DFT results

Q: What does DFT-PBEsol give for ordered Cd0.8Zn0.2Te (Cm, monoclinic)?
A: The lowest optical phonon at the zone centre (negative if imaginary) is 32.70 cm⁻¹.

Task: estimate the HISS result for the V3Cr4(11-20) surface (R3m, rhombohedral) (10.1 Å slab).
Answer: work function 4.83 eV

Q: What does DFT-HSE06 give for the Cs2LiCrBr6(10-10) surface (P-3m1, trigonal) (6.4 Å slab)?
A: The ionization potential is 6.30 eV.

Q: What does HISS give for Pt substituting for Au in AuCu5Zn2 (Pbam) (1 in 4)?
A: The density of states within about 0.4 eV of the Fermi level is 0.203 states/eV per atom.